DFT results

[DFT-PBEsol] CoNiSi4 (R-3m), neutral Ni vacancy, 24-atom cell, from the pure elements: defect formation energy = 2.84 eV
[TPSS] CoCl2 (P-3m1), sheet, 3 layers: net moment = 1.00 μB/atom
[PBE0@PBE] In₃Al₂AsSb₄ (Imm2, No. 44): calculated band gap = 1.31 eV
[DFT (LDA)] Sn₃GeO₄, two-dimensional crystal: calculated band gap = 2.27 eV
[DFT-PBEsol] hcp hafnium, Ta_Hf, 1 of 36 replaced: substitution energy = 0.61 eV
[DFT-PBE] (010) Cs₂ZrPAs surface (Immm, No. 71), film 8.0 angstroms in thickness: work function = 2.89 eV
[rev-vdW-DF2] (100) AgIn surface (C2/m, No. 12), film 14.4 angstroms in thickness (remark: doubtful: it includes the strain energy of another functional's geometry): surface energy = 0.65 J/m2
[DFT-PBEsol] (001) B20 nickel monosilicide surface (P2₁3, No. 198), film 9.0 angstroms in thickness (remark: doubtful: it includes the strain energy of another functional's geometry): surface energy = 1.19 J/m2